According to RPBE + defect scattering theory, a substitutional fluorine impurity at the silicon site in RuSi (ruthenium monosilicide) (Pm$\bar{3}$m) (remark: not checked against measurements; may not be converged with the cell's size) has a residual resistivity increase per at.% of defects, dilute limit of 13.6 μΩ cm per at.%. According to PBEsol + defect scattering theory, the iridium self-interstitial in Al$_{3}$Ir (P6$_{3}$/mmc) (remark: not checked against measurements; the lattice has imaginary phonons in one or more functionals; may not be converged with the cell's size; a host atom left its site as it relaxed; may depend on the cell's size) has an orientationally averaged specific residual resistivity (dilute limit) of 71.3 μΩ cm per at.%. At the LAK + defect scattering theory level, rhodium at a substitutional site in Au (gold) (Fm$\bar{3}$m) shows a residual resistivity increase per at.% of defects, dilute limit of 2.66 μΩ cm per at.%. According to PBEsol + defect scattering theory, C on Si's site in W5Si3 (I4/mcm) (the 4a Si site) (remark: not checked against measurements; may not be converged with the cell's size; spin-orbit coupling would change it) has an orientationally averaged specific residual resistivity (dilute limit) of 33.5 μΩ cm per at.%.